BaCa5O6 (C2/m, No. 12), +3% biaxial strain in the (001) plane, other dimensions held by SevenNet-l3i5 (machine-learned potential) => energy relative to the unstrained cell 18.30 meV/atom, mean in-plane stress, positive in tension 5.925 GPa
Ga3BP2Sb2 (Cm, No. 8), +4.5% shear strain between [100] and [010] by WC => density of states within about 0.2 eV of the Fermi level 0.055 states/eV per atom
plutonium (Pu) (P2_1/m, No. 11) by vdW-DF-cx (remark: doubtful) => density of states within about 0.4 eV of the Fermi level 2.368 states/eV per atom, spin polarisation near the Fermi level 2.25 %, largest spin moment on one atom 2.501 μB
Ag2Sn2Te3 (P21/c) by BEEF-vdW (remark: doubtful: it includes the strain energy of another functional's geometry) => energy of formation 0.0 eV per atom
CaCoNi2Ga4 (R-3m, No. 166) by PBEsol+DMFT => calculated band gap 0.0 eV
Zr3Pd4P4 (I-42m) by GGA-PBEsol => energy of formation -0.9 eV per atom
K2GaH5 (P4/mmm, No. 123) by r²SCAN => hole mass (harmonic mean over directions) 0.740 m_e, shear modulus (Hill average) 15.44 GPa, Young's modulus (Hill average) 37.54 GPa, elastic constant C11 45.29 GPa, elastic constant C12 0.44 GPa
Hf2ZrSe3Te3 (P3m1, No. 156) by vdW-DF3-opt1 => density of states within about 0.2 eV of the Fermi level 0.260 states/eV per atom
CaGaAlSe2TeS (P1, No. 1) by TPSSh => calculated smallest direct gap 2.857 eV
IrCo2 (P-3m1, No. 164), +2.4% biaxial strain in the (0001) plane by MACE-MPA-0 (machine-learned potential) => volume 13 Å³ per atom
RbKOsO2F4 (Cm) by HSEsol => calculated smallest direct gap 3.147 eV
HfTi2Pt4Sb4 (Aem2) by HSE => volume 22 Å³ per atom
carborundum (SiC) (P3m1, No. 156), -2% uniaxial strain along [1-100] by HSE => calculated smallest direct gap 3.844 eV, median energy of the optical transitions 8.967 eV, energy relative to the unstrained cell 6.575 meV/atom, uniaxial stress, positive in tension -10.20 GPa [lab value: unstrained SiC (cubic, F-43m): smallest direct gap 6.0 eV (300 K)]
CsPb2F5 (I4/mmm, No. 139) by rev-vdW-DF2 (remark: without LO-TO splitting) => top optical phonon 306 cm⁻¹
Mg4SSe2Te (C222, No. 21), +1.6% uniaxial strain along [001] by r²SCAN => longest distance from S to its first shell of neighbours 2.477 Å, mean transverse strain -0.640 %
TiMnTe4 (P-3m1, No. 164), +1.5% biaxial strain in the (0001) plane by rev-vdW-DF2 => net moment 0.5 μB per atom
hexagonal hafnium diboride, +3% uniaxial strain along [1-100] by GGA-PBEsol => density of states within about 0.2 eV of the Fermi level 0.109 states/eV per atom, energy relative to the unstrained cell 14.44 meV/atom, uniaxial stress, positive in tension 15.84 GPa
tungstic oxide (WO3) (P-42_1m, No. 113) by LAK (remark: doubtful) => hole mass (harmonic mean over directions) 1.681 m_e
WRh2 (I4/mmm, No. 139) by HSE12s => calculated band gap 0.0 eV
FeCoPd4Ni5 (Cm), +3% biaxial strain in the (001) plane, other dimensions held by r²SCAN => density of states within about 0.4 eV of the Fermi level 0.872 states/eV per atom, spin polarisation near the Fermi level -67.57 %, largest spin moment on one atom 3.340 μB, energy relative to the unstrained cell 28.18 meV/atom, mean in-plane stress, positive in tension 11.00 GPa
Al2PAs (Pmn21), +2.4% uniaxial strain along [010] by GFN1-xTB (tight binding) => energy relative to the unstrained cell 3.482 meV/atom, uniaxial stress, positive in tension 2.179 GPa
ScAgNiGa (P-3m1) by PET-OMat-S (machine-learned potential) => lowest optical phonon at the zone centre (negative if imaginary) 75.58 cm⁻¹
BeAg2GeSe4 (Aem2, No. 39) by MS-PBEl (remark: doubtful: it includes the strain energy of another functional's geometry) => energy relative to the I-4 order 74.96 meV/atom
W2SeTe3 (Pm, No. 6) by mBEEF => density of states within about 0.2 eV of the Fermi level 0.178 states/eV per atom
ZrSnTe4 (Imm2) by r2SCAN+rVV10 => density of states within about 0.2 eV of the Fermi level 0.300 states/eV per atom
C5FeO5 (C2/c) by HSE => calculated band gap 4.8 eV
Zr2HfWN4 (C2/m, No. 12) by SevenNet-l3i5 (machine-learned potential) (remark: without LO-TO splitting) => top optical phonon 530 cm⁻¹
MgSn2Cl6 (C2/m) by rev-vdW-DF2 => volume 26 Å³ per atom
Rb3TaSeTe3 (R3m, No. 160) by GGA-PBEsol => energy of formation -0.8 eV per atom
Fe2PtB2 (P4/mbm, No. 127) by BLYP => density of states within about 0.2 eV of the Fermi level 0.659 states/eV per atom, spin polarisation near the Fermi level -23.93 %, largest spin moment on one atom 2.025 μB
Magnéli phase V9O17 by LAK => net moment 0.4 μB per atom
MnRhCl6 (C2, No. 5), spins up-up-down by DFT-LDA => largest spin moment on one atom 3.645 μB, energy relative to the parallel start 2.801 meV per Mn atom